First-principles data

Q: What does r²SCAN+rVV10 give for Sr₂MgI₆ (C2/m, monoclinic)?
A: The cell length a is 16.03 angstrom, the length of lattice vector b is 4.514 angstrom, the cell parameter along the c axis is 10.68 angstrom, the ρ_calc is 4.229 g cm⁻³, the ⟨dNN⟩ is 3.089 angstrom and the angle β between the conventional lattice vectors a and c is 102.2 degrees.

Q: What does optPBE-vdW give for GaCl₂I (C2/m, monoclinic) (at 3 gigapascals) (remark: without LO-TO splitting)?
A: The ω_max(Γ) is 396 cm⁻¹.

Q: What does TASK give for InAlBAs₃ (Pmn2₁, orthorhombic)?
A: The conduction-band effective mass is 0.37 mₑ.

Q: What does PET-OMat-S+D3(BJ) (machine-learned potential) give for ordered Al₀.₅Ga₀.₅S (Cm, monoclinic)?
A: The bulk modulus B is 28 GPa.

Q: What does PBEsol give for CaNiF₆ (R3̄, rhombohedral) (+4.5% [11̄00] uniaxial strain)?
A: The strain energy is 1.711 meV/atom and the uniaxial stress (tension positive) is 0.937 GPa.

Q: What does PBEsol give for Ti₄N₃ (Cmmm, orthorhombic)?
A: The enthalpy of formation is -1.76 eV atom⁻¹.

Q: What does PET-OMAD-S (machine-learned potential) give for BiTeS (C2/m, monoclinic) (+3.6% [010] uniaxial strain) (remark: without LO-TO splitting)?
A: The ω_max(Γ) is 207 cm⁻¹.

Task: estimate the rVV10 result for Ge₂InSbSe₅ (R3m, rhombohedral) (constrained to the Ge₂BiSbSe₅ lattice).
Answer: average DOS within approximately ±0.2 eV of the Fermi level 0.144 states/eV per atom

Q: What does revTPSS give for ordered Sn₀.₂Ge₀.₈ (R3m, rhombohedral) (+1.6% axial strain along [0001] at fixed cross-section)?
A: The average DOS within approximately ±0.2 eV of the Fermi level is 0.055 states/eV per atom.

Task: estimate the r2SCAN result for In₂Ga₂PSb₃ (P3m1, trigonal) (+0.8% [0001] uniaxial strain).
Answer: average lateral strain -0.167 %

Task: estimate the optB88-vdW result for CaY₂Ag₂Au (I4mm, tetragonal).
Answer: average DOS within approximately ±0.4 eV of the Fermi level 0.690 states/eV per atom

Task: estimate the HSE06 result for IrNi₂MgB (P4/mmm, tetragonal).
Answer: enthalpy of formation -0.39 eV atom⁻¹

Task: estimate the BLYP result for Cu3Al5 (Fmm2).
Answer: average DOS within approximately ±0.2 eV of the Fermi level 0.320 states/eV per atom

Task: estimate the rev-vdW-DF2 result for HfZrSe3Te (P3m1).
Answer: min. optical phonon freq. at Γ (imag. as negative) 21.34 cm⁻¹

Task: estimate the HSE06 result for PbCd3TeSSe2 (Cm).
Answer: calculated Eg^dir 2.391 eV

Task: estimate the PBEsol result for SrHfV₂O₈ (C2/m, monoclinic) (-0.75% [001] uniaxial strain).
Answer: min. optical phonon freq. at Γ (imag. as negative) 41.45 cm⁻¹, mean high-frequency relative permittivity 3.887 and zero-frequency electronic refractive index (directional average) 1.972

Task: estimate the PBEsol result for ScY₂AlN₄ (I4̄, tetragonal).
Answer: calculated energy gap 2.11 eV

Q: What does mTASK give for tetragonal zircon bismuth vanadate (I4₁/amd, tetragonal) (-0.8% [100] uniaxial strain)?
A: The calculated Eg^dir is 3.409 eV.

Q: What does r2SCAN give for Zr2InN (P63/mmc)?
A: The average DOS within approximately ±0.2 eV of the Fermi level is 0.404 states/eV per atom.

Q: What does PET-OMAD-S (machine-learned potential) give for Sn₂Ge₃C (Cm, monoclinic)?
A: The enthalpy of formation is 0.34 eV atom⁻¹.

Task: estimate the LDA result for Rb₂LiIrI₄Br₂ (C2/m, monoclinic).
Answer: calculated energy gap 1.31 eV

Q: What does r2SCAN give for GaInAsBi (P3m1) (on the lattice of GaInAsSb)?
A: The ⟨dNN⟩ is 2.597 angstrom and the average nearest-neighbor distance at the 4-coordinate Bi site is 2.730 angstrom.

Q: What does r2SCAN give for MgCuP (P4/nmm)?
A: The V/N is 14.9 Å^3/atom.

Task: estimate the GLLB-SC result for GaAl2P3 (P3m1) (-3.6% biaxial strain in the (0001) plane, other dimensions held).
Answer: calculated energy gap 2.17 eV